Computed values

MgTiTa (space group P4/nmm), W substituting for Ta, 1 in 8 / MACE-MPA-0 (machine-learned potential) / substitution energy -0.20 eV
TaNi₆Ga intermetallic (space group P4/mmm, No. 123), Ta-site Nb, 1 in 4 / PBEsol / substitution energy 0.31 eV
ScZrP2 (space group P4/mmm), As substituting for P (next to 2 Sc and 4 Zr), 1 in 16 / PBEsol / substitution energy 0.49 eV
Sb₂SiV₄ (space group C2/c, No. 15), Si-site Ge, 1 in 4 / PET-MAD-S 1.6 (machine-learned potential) / substitution energy 1.12 eV
Al5S8 (space group F-43m), C substituting for S (3-fold site), 1 in 32 / LDA (remark: doubtful: it includes the strain energy of another functional's geometry) / substitution energy 1.96 eV
Ti₂TaSn intermetallic (space group P4₂/mmc, No. 131), Ti-site Mn, 1 in 16 / PET-OMat-S (machine-learned potential) / substitution energy 0.50 eV
Mg₂Au₉Ag intermetallic (space group P4/mmm, No. 123), Mg-site Pb, 1 in 4 / vdW-DF-C09 (remark: doubtful: it includes the strain energy of another functional's geometry) / substitution energy 2.24 eV
TaSe2 (space group P-6m2), Pt substituting for Ta (site 1 of 3), 1 in 16 / rVV10 (remark: doubtful: the cell isn't fully relaxed) / substitution energy 1.60 eV
HfIn₂O₇Si (space group Cm, No. 8), In-site Ge, 1 in 6 / HSE06 (remark: doubtful: it includes the strain energy of another functional's geometry) / substitution energy 2.29 eV
Au₂Ag₃In₂ intermetallic (space group C2/m, No. 12), Ag-site Cu (next to 5 Ag, 4 Au and 3 In), 1 in 12 / r²SCAN / substitution energy 0.27 eV
Co3Sn7 (space group Im-3m), Cd substituting for Sn (7-fold site), 1 in 28 / r²SCAN (remark: doubtful) / substitution energy -0.07 eV
Al8P2As3Sb3 (space group Cm), Se substituting for Sb (site 1 of 3), 1 in 12 / HSE06 (remark: doubtful: it includes the strain energy of another functional's geometry) / substitution energy -0.20 eV
lanthanum yttrium selenide La₃Y₂Se₆ (space group C2/m, No. 12), Se-site S (next to 3 Y), 1 in 18 / rVV10 (remark: doubtful: it relaxed to a cell whose proportions differ from the given one's by over 8%) / substitution energy -0.57 eV
G-phase Al₁₆Ni₇Ti₆, Ni-site Co (site 1 of 2), 1 in 7 / HSE06 / substitution energy 0.58 eV
epsilon-OTi, Ti-site Co (6-fold site), 1 in 18 / PBEsol / substitution energy 4.16 eV
MgTiCu₄ intermetallic (space group F4̄3m, No. 216), Ti-site Zr, 1 in 4 / AM05 (remark: doubtful: it includes the strain energy of another functional's geometry) / substitution energy -0.53 eV
TiFe₄In intermetallic (space group F4̄3m, No. 216), Ti-site Sc, 1 in 4 / r²SCAN (remark: doubtful) / substitution energy 0.10 eV
FeZn₂Al₆ intermetallic (space group P31m, No. 157), Zn-site Cd, 1 in 12 / PBEsol / substitution energy 0.56 eV
ordered Cu₂Te₀.₅Se₂.₅ (space group Pmmn, No. 59), Se-site S (next to 4 Cu), 1 in 20 / PET-OMat-S (machine-learned potential) / substitution energy -0.12 eV
zirconium cobalt germanide Zr₃Co₄Ge₄ (space group C2/m, No. 12), Co-site Ni, 1 in 12 / r²SCAN / substitution energy -0.53 eV
Ag₂BiSbSe₄ (space group Imma, No. 74), Se-site As (next to 3 Ag, 1 Bi and 2 Sb), 1 in 16 / HSE06 (remark: doubtful: it includes the strain energy of another functional's geometry) / substitution energy 1.03 eV
yttrium nickel aluminum silicide Y₂NiAl₄Si₂ (space group C2/m, No. 12), Ni-site Pd, 1 in 4 / LDA (remark: doubtful: it includes the strain energy of another functional's geometry) / substitution energy -0.24 eV
4H-CSi, Si-site Cd (site 2 of 2), 1 in 16 / PBEsol / substitution energy 5.70 eV
Ca2GaAl2 (space group C2/m), Sn substituting for Ga, 1 in 6 / r²SCAN / substitution energy 0.00 eV
ordered Sn₀.₅Ge₀.₅O₂ (space group Cmmm, No. 65), O-site As (next to 2 Ge and 1 Sn), 1 in 16 / HSE06 (remark: doubtful: it includes the strain energy of another functional's geometry) / substitution energy 6.78 eV
CdAt3 (space group C2), I substituting for At (site 1 of 4), 1 in 24 / r²SCAN / substitution energy -0.06 eV
Hf8CN5 (space group P1), O substituting for N (site 4 of 5), 1 in 10 / PBEsol / substitution energy -1.38 eV
calcium gold germanide Ca₂AuGe₂ (space group C2/m, No. 12), Ca-site Ti (11-fold site), 1 in 12 / WC (remark: doubtful: it includes the strain energy of another functional's geometry) / substitution energy 1.80 eV
MoSi2-type Ti2Pd (space group I4/mmm), Mg substituting for Pd, 1 in 9 / PET-MAD-S 1.6 (machine-learned potential) / substitution energy 1.84 eV
Pb₄SSnTe₄ (space group Cm, No. 8), Te-site Sb (site 4 of 4), 1 in 12 / HSE06 (remark: doubtful: it includes the strain energy of another functional's geometry) / substitution energy 1.25 eV
TeO3 (space group R-3c), In substituting for Te, 1 in 8 / MS-B86bl / substitution energy 3.81 eV
yttrium iridium gallium silicide YIr₂GaSi (space group P4/nmm, No. 129), Y-site Lu, 1 in 8 / r²SCAN / substitution energy 0.15 eV